Calculated properties

r2SCAN gives the 12 non-hydroxyl O atoms (those within 4 Å of the defect) at interstitial H (charge +1; as a hydroxyl; nearest metals In at 2.6 Å, In at 2.7 Å, In at 2.8 Å, Ga at 2.8 Å and Zn at 2.9 Å) in amorphous InGaZnO<sub>4</sub> quenched at 270 K/ps (remark: not checked against measurements; a learned potential made the glass; includes a lasting rearrangement of the glass; without the cell's charged background, about 0.2 eV higher per unit of positive charge) an average defect-induced change in the initial-state O 1s binding energy of the same atoms of 0.11 eV.